{"formula": "RhCo4Ga5", "sg": "P4/mmm", "case": "(110) surface, 8.2 Å film", "xc": "DFT (PBEsol)", "surface formation energy [J/m^2]": 1.64}
{"formula": "BaRh2In", "sg": "R-3m", "case": "(11-20) surface, 11.5 Å film", "xc": "DFT (PBEsol)", "workfunction [eV]": 3.43}
{"formula": "MgNaSb", "sg": "No. 129", "case": "Sn(Sb) center, substituted fraction x = 1/16", "xc": "r2SCAN meta-GGA", "a-axis length [angstrom]": 4.629, "lattice constant c [angstrom]": 7.680, "⟨d⟩ from the doped site to its 9 NNs [angstrom]": 3.134, "change in cell volume per atom [%]": 0.037}
{"formula": "Fe3Co2", "sg": "P4/mmm", "xc": "DFT (PBEsol)", "volume [Å3/atom]": 11.0}
{"formula": "In5LaLi", "sg": "No. 123", "xc": "DFT (PBEsol)", "density of states within about 0.4 eV of the Fermi energy [states/eV per atom]": 0.434}
{"formula": "ordered Ga0.75Al0.25As0.875Sb0.125", "sg": "No. 8", "xc": "PET-OMAD-S (machine-learned potential)", "volume [Å3/atom]": 23.5}
{"formula": "CuIrS2", "case": "(11-20) thin film, thickness t ≈ 14 Å (ordered-cell indices), Ru substitution at the outermost Ir sites", "xc": "BLYP", "workfunction [eV]": 4.39}
{"formula": "Pb3SbZr5", "sg": "No. 193", "case": "In(Pb) center, substituted fraction x = 1/12", "xc": "PET-OMat-S (machine-learned potential)", "substitution energy E_sub [eV]": 0.01}